[r²SCAN+rVV10] clean NiSi(010) (Pnma setting, b the shortest axis), surface Ni atom (bonded to 4 Si, and to Ge of the adsorbate; 0.1 Å above the adsorbate-free surface's top heavy atom) beside reacted GeCl4 (split into Cl3Ge (on Ni and Si) and Cl (on Si)), adsorbed at an areal density of 0.89/nm² (remark: the thin slab distorts; the surface is metastable, as it has a lower form; other products may be lower): smallest bonded Ni–Si distance = 2.27 Å, longest Ni–Si bond length = 2.40 Å, distance from surface Ni to the bonded Ge atom of the adsorbate = 2.27 Å